crystal & system & functional & remark & shift on doping of the lowest level into which the conduction band edge splits [eV] & spectral weight of the lowest level into which the conduction band edge splits [%] & shift on doping of the second-lowest level into which the conduction band edge splits [eV] & spectral weight of the second-lowest level into which the conduction band edge splits [%] \\
\hline
C-doped GaAs (F-43m, 3.4×10²⁰ cm⁻³, 1.56% of As sites substituted) & neutral dopants in a periodic supercell, undoped r2SCAN lattice parameters, without SOC & LAK on r2SCAN geometries & not checked against measurements & -0.088 & 85 & 0.226 & 11 \\
Ge (Fd-3m) with Bi on 3.12% of the Ge sites (1.4×10²¹ cm⁻³) & periodic array of neutral dopants, at the undoped r2SCAN lattice, no spin-orbit coupling, conduction band edge taken at L & HSE06 on r2SCAN geometries & not checked against measurements & -0.329 & 23 & -0.054 & 73 \\
Ge:Bi (Fd-3m, [Bi] = 2.0×10²⁰ cm⁻³, 0.463% of Ge sites) & periodically doped with neutral impurities, r2SCAN cell parameters from before doping, excluding SOC, CB edge read at the L point & LAK on r2SCAN geometries & not checked against measurements & -0.105 & 23 & -0.014 & 75 \\
Ge:C (Fd-3m, [C] = 8.1×10²⁰ cm⁻³, 1.85% of Ge sites) & periodically doped with neutral impurities, r2SCAN cell parameters from before doping, excluding SOC, CB edge read at the L point & TASK on r2SCAN geometries & not checked against measurements; the doped cell is a semimetal & -0.296 & 65 & 0.366 & 32 \\
heavily As-doped 4H-SiC (P6_3mc) with 6.25% substitution on the Si sublattice (3.0×10²¹ cm⁻³) & neutral dopant in a periodic supercell, quasi-cubic site with 4 C neighbors, undoped r2SCAN lattice parameters, 3m site symmetry, without SOC & TASK on r2SCAN geometries & not checked against measurements; another form is close in energy, and other methods may prefer it & -0.190 & 86 & 0.110 & 8 \\
heavily doped InGaZnO₄ (R3m) in which 1.4×10²¹ antimony atoms per cm³ replace 11.1% of the gallium atoms & Ga and Zn ordered into separate layers, periodic impurities in the neutral charge state, lattice vectors from r2SCAN before doping, SOC off & HSE06 on r2SCAN geometries & not checked against measurements; the conduction band edge is ill-defined & -1.208 & 55 & 0.813 & 44 \\
GaAs (F-43m) with C on 3.7% of the As sites (8.1×10²⁰ cm⁻³) & periodic array of neutral dopants, at the undoped r2SCAN lattice, no spin-orbit coupling & LAK on r2SCAN geometries & not checked against measurements & -0.257 & 69 & 0.310 & 28 \\
C-doped GaAs (F-43m, 8.1×10²⁰ cm⁻³, 3.7% of Ga sites substituted) & neutral dopants in a periodic supercell, undoped r2SCAN lattice parameters, without SOC & HSE06 on r2SCAN geometries & not checked against measurements; its carriers are neither clearly free nor bound; the conduction band edge is ill-defined & -1.191 & 24 & 0.168 & 71 \\